PBE run on tetragonal O6 Pb2 Sn1 Ti1 (P4/mmm) finished: enthalpy of formation = -1.79 eV per atom
LDA run on CrB-type CaSi, at 8 GPa finished: DOS near E_F (about ±0.2 eV) = 0.457 states/eV per atom
PBE run on YLuSi2O7 (C2), -1.6% biaxial strain in the (001) plane finished: unit-cell parameter a = 6.757 Å, length of lattice vector b = 8.854 Å, cell length c = 4.856 Å, density ρ = 5.042 g/cc, average nearest-neighbor distance = 1.746 Å, minimum first-shell distance around O = 1.637 Å
PET-MAD-S 1.6 (machine-learned potential) run on orthorhombic ordered Sc₀.₈₇₅In₀.₁₂₅N (Cmmm) (remark: without LO-TO splitting) finished: ω_max(Γ) = 633 cm-1